We ran DFT-r2SCAN on BaCdPt₂O₆ (space group Amm2) and found that its lowest zone-center optical phonon frequency (negative if imaginary) is 62.49 cm⁻¹, its average ε∞ is 7.804 and its orientationally averaged refractive index in the long-wavelength limit is 2.793.